compound & space group & method & remark & result \\
\hline
ZnSe & Fm$\bar{3}$m, no. 225 & r²SCAN with spin–orbit coupling & The undoped crystal's own electrons and holes change the coefficient by 10 μV/K or more up to 10²¹ per cm³ at 300 K, up to 10²¹ at 600 K and up to 10²¹ at 900 K, and the second set's often at heavier doping and lower temperature too. Those values hang on the overlap, and on giving electrons and holes the same relaxation time. r2SCAN can close a real gap. HSE06 gives these bands no gap & intrinsic thermopower at 300 K with a scattering rate proportional to the density of states -118 μV K⁻¹; intrinsic thermopower at 600 K with a scattering rate proportional to the density of states -100 μV K⁻¹; intrinsic thermopower at 900 K with a scattering rate proportional to the density of states -82 μV K⁻¹ \\
FeAs2 & Pnnm & HSE06 with spin–orbit coupling & - & intrinsic thermopower at 900 K with a scattering rate proportional to the density of states 438 μV K⁻¹ \\
monoclinic AgO & - & r²SCAN with spin–orbit coupling & The undoped crystal's own electrons and holes change the coefficient by 10 μV/K or more up to 10¹⁹ per cm³ at 300 K, up to 10²⁰ at 600 K and up to 10²¹ at 900 K, and the second set's often at heavier doping and lower temperature too. Those values, of which some even have their sign reversed, hang on the gap, and on giving electrons and holes the same relaxation time. r2SCAN usually makes a gap too narrow. HSE06 gives these bands a gap of 0.84 eV & intrinsic thermopower at 300 K with a scattering rate proportional to the density of states -246 μV K⁻¹; intrinsic thermopower at 600 K with a scattering rate proportional to the density of states -145 μV K⁻¹; intrinsic thermopower at 900 K with a scattering rate proportional to the density of states -114 μV K⁻¹ \\
CdSe & R3m, no. 160 & HSE06 with spin–orbit coupling & - & intrinsic thermopower at 900 K with a scattering rate proportional to the density of states -797 μV K⁻¹ \\
CaIrIn$_{4}$ & Pmma, no. 51 & r²SCAN with spin–orbit coupling & The undoped crystal's own electrons and holes change the coefficient by 10 μV/K or more up to 10²¹ per cm³ at 300 K, up to 10²¹ at 600 K and up to 10²¹ at 900 K, and the second set's often at heavier doping and lower temperature too. Those values, of which some even have their sign reversed, hang on the overlap, and on giving electrons and holes the same relaxation time. HSE06 gives these bands no gap & intrinsic thermopower at 300 K with a scattering rate proportional to the density of states -8 μV K⁻¹; intrinsic thermopower at 600 K with a scattering rate proportional to the density of states -17 μV K⁻¹; intrinsic thermopower at 900 K with a scattering rate proportional to the density of states -23 μV K⁻¹ \\
WMoSe4 & P-6m2 & r²SCAN with spin–orbit coupling & The undoped crystal's own electrons and holes change the coefficient by 10 μV/K or more up to 10¹⁸ per cm³ at 900 K, and the second set's often at heavier doping and lower temperature too. Those values hang on the gap, and on giving electrons and holes the same relaxation time. r2SCAN usually makes a gap too narrow. HSE06 gives these bands a gap of 1.30 eV & intrinsic thermopower at 600 K with a scattering rate proportional to the density of states 231 μV K⁻¹; intrinsic thermopower at 900 K with a scattering rate proportional to the density of states 240 μV K⁻¹ \\
LiBa4CuO4(CO3)2 & I-42m & r²SCAN with spin–orbit coupling & The undoped crystal's own electrons and holes change the coefficient by 10 μV/K or more up to 10¹⁸ per cm³ at 900 K, and the second set's often at heavier doping and lower temperature too. Those values hang on the gap, and on giving electrons and holes the same relaxation time. r2SCAN usually makes a gap too narrow. HSE06 gives these bands a gap of 2.69 eV & intrinsic thermopower at 900 K with a scattering rate proportional to the density of states -60 μV K⁻¹ \\
MgP$_{2}$ & Cmce, no. 64 & r²SCAN with spin–orbit coupling & The undoped crystal's own electrons and holes change the coefficient by 10 μV/K or more up to 10¹⁸ per cm³ at 900 K, and the second set's often at heavier doping and lower temperature too. Those values hang on the gap, and on giving electrons and holes the same relaxation time. r2SCAN usually makes a gap too narrow. HSE06 gives these bands a gap of 1.31 eV & intrinsic thermopower at 600 K with a scattering rate proportional to the density of states -795 μV K⁻¹; intrinsic thermopower at 900 K with a scattering rate proportional to the density of states -534 μV K⁻¹ \\
Ca$_{2}$In$_{2}$S$_{5}$ & P$\bar{3}$m1, no. 164 & r²SCAN with spin–orbit coupling & The undoped crystal's own electrons and holes change the coefficient by 10 μV/K or more up to 10¹⁸ per cm³ at 900 K, and the second set's often at heavier doping and lower temperature too. Those values hang on the gap, and on giving electrons and holes the same relaxation time. r2SCAN usually makes a gap too narrow. HSE06 gives these bands a gap of 1.64 eV & intrinsic thermopower at 600 K with a scattering rate proportional to the density of states -931 μV K⁻¹; intrinsic thermopower at 900 K with a scattering rate proportional to the density of states -631 μV K⁻¹ \\
Ba2Ag2TeSF2 & P4mm & r²SCAN with spin–orbit coupling & - & intrinsic thermopower at 900 K with a scattering rate proportional to the density of states -825 μV K⁻¹ \\
TeSe & P1, no. 1 & HSE06 with spin–orbit coupling & - & intrinsic thermopower at 600 K with a scattering rate proportional to the density of states -547 μV K⁻¹; intrinsic thermopower at 900 K with a scattering rate proportional to the density of states -307 μV K⁻¹ \\
SrYAgSe2S & Cmcm & r²SCAN with spin–orbit coupling & - & intrinsic thermopower at 900 K with a scattering rate proportional to the density of states -556 μV K⁻¹ \\